DFT results

amorphous SiO2 with 4.1 F per nm², etch step (*O)SiF3 + CF3(g) → *O• + SiF3(CF3)(g) (CF3• breaking the last Si-O back bond, from the Si side; once the site has reacted with 2 HF), at a site where one Si atom starts bonded to F at 1.56, F at 1.57, F at 1.57, O at 1.60 Å, 1.45 nm² cell by rev-vdW-DF2//r2SCAN+rVV10 (remark: r2SCAN+rVV10 missed its lab check on barriers; a lower path may exist; one patch of a glass that a learned potential made; one site of one small amorphous model; other bonds change too; semilocal DFT tends to lower or remove radicals' barriers; the surface is metastable, as it has a lower form) => activation energy of the reverse reaction, measured from the adsorbed products 0.24 eV, max_(i<j) (Ej − Ei) along the reaction path, including desorption 2.81 eV
dangling bond of C3≡Si• type near the Al2O3/4H-SiC(0001) interface, 0.9 Å into the 4H-SiC from interface 1, the Si face, (0001), of 4H-SiC against Al2O3, total charge +1, reaction: Si-H → bare Si + H in a nearby bond by HSE06 (remark: one path at one site in one model; the end is hardly a minimum; this method missed its lab check) => reverse reaction barrier 0.02 eV
a-Hf0.5Zr0.5O2/a-SiO2 interface with a nearby oxygen vacancy, 5.4 Å into the amorphous SiO2 from interface 1, total charge 0, reaction: Si-Si + H2 → Si-H + H-Si by HSE06 (remark: one path at one site in one model; the products have a lower arrangement; not checked against measurements) => reverse reaction barrier 1.76 eV, total-energy change from initial to final state 1.62 eV
β-Si3N4(0001) with 6.0 × 10^14 cm⁻² NH2 and 6.0 × 10^14 cm⁻² NH, etch step (*N)2(*NH)Si(NH2) + HCl(g) + H2O(g) → (*N)2(*NH)SiCl + H2O(g) + NH3(g) (HCl replacing NH2, with H2O as the proton's relay), in-plane supercell area: 1.50 nm2 by r2SCAN+rVV10 (remark: this method missed its lab check on barriers; a higher saddle may lie on the way; the saddle covers only a later part of the step; the saddle covers only part of the step) => activation energy of the reverse reaction, measured from the adsorbed products 1.53 eV
Si0.5Ge0.5(100)-(2×1), with one H on each dimer atom, etch step (*Si)GeF3 + HF(g) → *SiH + GeF4(g) (HF breaking the last Ge-Si back bond; once the site has reacted with 2 HF), at the Ge that starts bonded to F at 1.73, F at 1.75, F at 1.75 and Si at 2.39 Å, whose 2.39 Å bond breaks, 1.22 nm² cell by HSE06-D3(BJ)//r2SCAN+rVV10 (remark: r2SCAN+rVV10 missed its lab check on barriers; may include the relief of strain in an etched pit; one random arrangement of the alloy) => activation energy of the reverse reaction starting from the adsorbed products 1.95 eV
2×1-reconstructed Ge(001), otherwise H-terminated, reaction PH2* + H* → PH* + H2(g) (elimination from an adsorbed fragment; the group's H leaves with the other site's H) at neighbouring atoms of two dimers in one row (Ge-PH2 and Ge-H), 2.56 nm² simulation cell by rev-vdW-DF2//r2SCAN+rVV10 (remark: not checked against measurements; a spin crossing wasn't calculated; its electronic state is in doubt; the path's product lies well above the lowest) => reverse reaction barrier relative to the adsorbed product state 0.02 eV
an N vacancy near the interface of HfO2 on GaN(0001), 6.2 Å into the GaN from interface 2, the N face, (000-1), of GaN against HfO2, total charge +2, reaction: H in the N vacancy → the vacancy + H on a nearby anion by HSE06 (remark: one path at one site in one model; an end point may not be fully relaxed; a higher saddle may be missing; the path dips below its end; the products have a lower arrangement; not checked against measurements) => reverse reaction barrier 0.86 eV
(NH2 + H)/GaN(10-10) (1 NH2 per top Ga site, 1 H per top N site), etch step *Ga + *NH2 + HF(g) + NH3(g) → *Ga-F + NH3(g) + NH3(g) (HF turning NH2 into NH3, with NH3 as the proton's relay), lateral cell size: 0.99 nm² by HSE06-D3(BJ)//r2SCAN+rVV10 (remark: not checked against measurements; a barrierless path may exist; a higher saddle may lie on the way; the saddle covers only a later part of the step; the saddle covers only part of the step) => reverse activation barrier measured from an intermediate state 0.15 eV
O vacancy near the interface of monoclinic HfO2(001) on amorphous SiO2, 6.0 Å into the amorphous SiO2 from interface 1, total charge 0, reaction: Si-Si + HCl → Si-Cl + H-Si by RPBE (remark: one path at one site in one model; not checked against measurements) => reverse reaction barrier 1.79 eV
bare Al(111), reaction CoCp2 → Co(C5H5)* + C5H5* (dissociative adsorption), 1.10 nm² cell by RPBE//r2SCAN+rVV10 (remark: r2SCAN+rVV10 missed its lab check on barriers; a higher saddle may lie on the way; the saddle covers only a later part of the step; the saddle covers only part of the step) => activation energy of the reverse reaction 1.71 eV
a regular Ge-O bond near the interface of HfO2 on Ge(001), 0.0 Å into the Ge from interface 1, the upper (001) face of Ge against HfO2, total charge 0, reaction: Ge-O + H2 → Ge-H + H-O by HSE06 (remark: one path at one site in one model; the bonds that change differ from those named; an end point may not be fully relaxed; the path dips below its end; not checked against measurements) => reverse reaction barrier 1.66 eV
hydroxylated m-HfO2(-111) (2.3 terminal OH nm⁻², 2.3 bridging OH nm⁻²), reaction OH* + CF3COOH → O2CCF3* + H2O (surface group's replacement), 1.31 nm² simulation cell by HSE06-D3(BJ)//r2SCAN+rVV10 (remark: not checked against measurements; a barrierless path may exist; a higher saddle may lie on the way; the saddle covers only a later part of the step; the saddle covers only part of the step; the saddle may be that of another motion) => reverse reaction barrier relative to the adsorbed product state 0.30 eV